- Ir(111)/w-Ga0.67Sc0.33N(0001)/Ir(111) capacitor in short circuit, N = 8 cation planes, zigzag-chain ordering of the minority cation, face-centred cubic Ir strained to the film, sharp interfaces, monodomain, P-tail interface: r2SCAN+rVV10 (remark: not checked against measurements) areal number density of film N to electrode Ir contacts 12.9 per nm², d_min(N_film–Ir_electrode) 2.07 angstrom, interatomic distance averaged over N(film)···Ir(electrode) contacts 2.19 angstrom, areal number density of film Ga to electrode Ir contacts 9.4 per nm², d_min(Ga_film–Ir_electrode) 2.72 angstrom, interatomic distance averaged over Ga(film)···Ir(electrode) contacts 2.96 angstrom